crystal  symmetry  case  theory  remark  result
SrCu7O12  Im-3  -  PBEsol  -  DOS near E_F (about ±0.4 eV) 0.596 states/eV per atom
ZrTi2Ni4Ge4  Imm2, orthorhombic  -  MACE-MPA-0 (machine-learned potential)  -  Hill shear modulus 76.02 GPa; VRH-averaged elastic modulus E 195.8 GPa; ω_max(Γ) of the simulation cell 291.5 1/cm; alloy formation enthalpy from the Immm parent compounds Zr3Ni4Ge4 and Ti3Ni4Ge4 11.42 meV atom⁻¹; Poisson's ratio (Hill) 0.288; longitudinal wave velocity of the polycrystalline aggregate 5.857 km s⁻¹
UFe2P2  I4/mmm  Zr substituting for U, 1 in 5  r2SCAN  doubtful: the cells may be in different spin or electronic states, so their differences needn't come from the stated change  DOS near E_F (about ±0.4 eV) 0.623 states/eV per atom; spin polarization around the Fermi energy 13.77 %; net μ_spin per cell 5.566 μB; highest spin magnetic moment among all atomic sites 1.807 μB
La2ScTiO6 (010)  P2_1/c, monoclinic  t_film = 5.7 Å  PBEsol  doubtful: the result may have an error that comes from the set-up or the analysis  highest spin magnetic moment among all atomic sites 0.369 μB
InGa4P5 (11-20)  R3m, rhombohedral  t_film = 7.8 Å  r2SCAN  -  surface formation energy 0.8 J m⁻²
Cd4Hg4S5Te3  Pm, monoclinic  Te-site Sb (Sb_Te) (site 1 of 3), on 1 of 6 sublattice sites  HSE03  -  calculated HOMO-LUMO gap 0.000 eV
TiNbCu  P4/nmm  -  HSE06  -  DOS near E_F (about ±0.4 eV) 0.706 states/eV per atom
MgRhZn  I4mm, tetragonal  Mg-site Ag (Ag_Mg), on 1 of 9 sublattice sites  HSE06  doubtful: it includes the strain energy of another functional's geometry  ΔE_sub 0.7 eV
CdHgSSe (11-20)  P3m1, trigonal  t_film = 4.2 Å  LDA  doubtful: it includes the strain energy of another functional's geometry  surface formation energy 0.3 J m⁻²
Hf3ZrTiSe10  -  sheet  r2SCAN  -  EA 5.3 eV
WMoSn  I4/mmm, tetragonal  -  HSE06  -  DOS near E_F (about ±0.4 eV) 0.249 states/eV per atom
ScSbSe  P4/nmm, tetragonal  -  r2SCAN  -  length of lattice vector a 3.858 Å; cell parameter along the c axis 9.830 Å; ρ 5.577 g cm⁻³; average distance from each atom to its closest neighbor 2.804 Å; shortest nearest-neighbor distance 2.726 Å
KGaSe2 (001)  C2/c, monoclinic  t_film = 5.4 Å  optB88-vdW  doubtful: it includes the strain energy of another functional's geometry  surface formation energy 0.4 J m⁻²
FeCoNi  -  (001)-oriented slab, ~11 Å thick, indexed on the ordered crystal's axes, outermost Fe replaced by Cu  PBEsol  -  work function Φ 4.5 eV
V3W2Mo3  Immm  -  PET-OMAD-S (machine-learned potential)  -  volume 15 Å³/atom
Ta4SeS7  R3m, rhombohedral  -  r²SCAN+D3(BJ)  -  calculated bandgap energy 0.0 eV
HgGa2Po4  I-4, tetragonal  Ga-site Si (Si_Ga) (site 1 of 2), on 1 of 10 sublattice sites  PBEsol  -  calculated HOMO-LUMO gap 0.000 eV
Pd2Ag5  C2/m, monoclinic  Ag-site Pb (Pb_Ag) (site 1 of 3), on 1 of 20 sublattice sites  r2SCAN  -  length of lattice vector a 9.163 Å; unit cell dimension b 4.032 Å; cell parameter along the c axis 6.413 Å; doped-site bond distance d_avg, averaged over the 12 nearest neighbours 2.919 Å; relative variation of the volume per atom 1.693 %
Pt4Cu5Al (100)  P-1, triclinic  t_film = 8.4 Å  HSEsol  -  work function Φ 4.9 eV
Cu3BiSe4 (010)  Pmn2_1, orthorhombic  t_film = 13.7 Å  r2SCAN  -  work function Φ 4.9 eV
V2W  -  (10-10) film, about 11 Å thick ({211} on the underlying cubic axes)  r2SCAN  -  DOS near E_F (about ±0.2 eV) 1.212 states/eV per atom
Cr2C  R-3m, rhombohedral  C-site P (P_C), 25% P doping  PBEsol  -  DOS near E_F (about ±0.4 eV) 0.838 states/eV per atom
HfTaS2Se2  P3m1, trigonal  S-site P (P_S) (next to 3 Hf), on 1 of 8 sublattice sites  r²SCAN-L  doubtful: it includes the strain energy of another functional's geometry  ΔE_sub 2.2 eV
La2Pd3CuAl4  P-4m2, tetragonal  neutral Al-on-Pd antisite defect (Al_Pd) (4-fold site), 30-atom supercell  HSE06  -  DOS near E_F (about ±0.4 eV) 0.540 states/eV per atom
LaIrSb (10-10)  P-62m, hexagonal  t_film = 12.9 Å  PBEsol  -  average distance from each atom to its closest neighbor 2.818 Å; film thickness measured between the outermost atomic centers 11.59 Å; shortest nearest-neighbor distance 2.636 Å
Cu3SbTe4 (010)  Pmn2_1, orthorhombic  t_film = 14.6 Å  PBEsol  -  surface formation energy 0.3 J m⁻²
BaScAuS3  Cmcm  neutral Au-on-S antisite (3-fold site), 36-atom cell, from the pure elements  r2SCAN  -  formation energy 3.1 eV
VIr2  I4_1/amd, tetragonal  -  PBEsol  -  ΔE_f -0.5 eV/atom
Hf5N4  R-3m, rhombohedral  N-site O (O_N) (site 2 of 2), on 1 of 16 sublattice sites  r2SCAN  -  length of lattice vector a 3.191 Å; cell parameter along the c axis 39.42 Å; doped-site bond distance d_avg, averaged over the 6 nearest neighbours 2.348 Å; relative variation of the volume per atom 0.130 %
Mo3VTe8  Imm2, orthorhombic  neutral Mo vacancy (Vac_Mo) (site 2 of 2), 24-atom cell, chemical potentials of the pure elements  rVV10  -  formation energy 1.7 eV
cryolite-type Na3VF6  -  vanadium-site Mg (Mg_V), on 1 of 4 sublattice sites  PBEsol  -  ΔE_sub -2.1 eV
MgTi4O8  I-4m2, tetragonal  neutral Ti self-interstitial (Ti_i), 26-atom cell, chemical potentials of the pure elements  HSE06  doubtful: it includes the strain energy of another functional's geometry  formation energy -0.8 eV